{"compound": "ordered AlTe0.75S0.25", "space_group": "Pm-3m, no. 221", "method": "PBEsol", "formation energy [eV per atom]": -0.24}
{"compound": "BaLaCuSe3", "space_group": "Pnma, no. 62", "system": "Ca_La, 1 out of 8", "method": "r2SCAN", "lattice constant a [Å]": 11.27, "lattice constant b [Å]": 4.283, "lattice constant c [Å]": 13.93, "mean distance from the doped site to its 6 nearest neighbours [Å]": 2.965, "change in volume per atom [%]": -0.491}
{"compound": "Cu2P", "system": "(111)-oriented film, roughly 12 Å in thickness, outermost Cu sites occupied by Ir", "method": "HISS+SOC", "work function [eV]": 5.33}
{"compound": "HfZr2Se2Te4", "space_group": "Cm, no. 8", "system": "nanosheet, 1 ML", "method": "rVV10", "work function [eV]": 4.94}
{"compound": "InHBr", "space_group": "C2/m", "method": "rev-vdW-DF2", "volume [Å³ per atom]": 29.5}
{"compound": "CeAgCd2", "space_group": "Fm-3m, no. 225", "method": "MVS", "density of states within about 0.2 eV of the Fermi level [states/eV per atom]": 2.248, "mean Fermi velocity [10⁵ m/s]": 1.025, "spin polarisation near the Fermi level [%]": 83.94, "largest spin moment on one atom [μB]": 0.870}
{"compound": "Hf2TiCrN4", "space_group": "I-4m2, no. 119", "method": "PBEsol", "density of states within about 0.2 eV of the Fermi level [states/eV per atom]": 0.455, "spin polarisation near the Fermi level [%]": 18.57, "shear modulus (Hill average) [GPa]": 156.7, "Young's modulus (Hill average) [GPa]": 393.2, "elastic constant C11 [GPa]": 559.6, "elastic constant C12 [GPa]": 116.3}
{"compound": "BiSbSeTe2", "space_group": "R-3m, no. 166", "method": "r2SCAN+D3(BJ)", "formation energy [eV per atom]": -0.27}
{"compound": "Mg2SiO4", "space_group": "P-3m1, no. 164", "system": "Ga_Mg (site 1 of 2), 1 out of 12", "method": "GAM", "substitution energy [eV]": 3.35}
{"compound": "Y3RhPd2In2Sn", "space_group": "Amm2", "method": "PET-OMat-S (machine-learned potential)", "volume [Å³ per atom]": 21.8}
{"compound": "YNi2Al2", "space_group": "I4/mmm", "system": "(100) surface, 5.9 Å film", "method": "PBEsol", "work function [eV]": 4.11}
{"compound": "Rb2NbBr2I4", "space_group": "C2/m, no. 12", "system": "Se_I (3-fold site), 1 out of 16", "method": "PET-OMAD-S (machine-learned potential)", "substitution energy [eV]": 0.05}
{"compound": "YBiO2I2", "space_group": "P4mm, no. 99", "system": "V_I⁰ (next to 1 Bi, 8 I, 4 O and 4 Y), 24-site supercell", "method": "optB86b-vdW", "remark": "doubtful: the moment doesn't fit the electron count, so bands are partly filled on this k-mesh", "net spin moment of the cell [μB]": 0.777, "largest spin moment on one atom [μB]": 0.053}
{"compound": "V6Cr7", "space_group": "R-3m, no. 166", "system": "Mo_V (15-fold site), 1 out of 24", "method": "HSE06", "substitution energy [eV]": 0.03}
{"compound": "In6Al7", "space_group": "R-3m, no. 166", "system": "(10-11) face, 9.5 Å slab", "method": "r2SCAN", "surface energy [J/m²]": 0.56}
{"compound": "enargite-type Cu3SbS4", "system": "Pb_Sb, 1 out of 4", "method": "r2SCAN", "lattice constant a [Å]": 7.568, "lattice constant b [Å]": 6.556, "lattice constant c [Å]": 6.283, "mean distance from the doped site to its 4 nearest neighbours [Å]": 2.556, "change in volume per atom [%]": 0.691}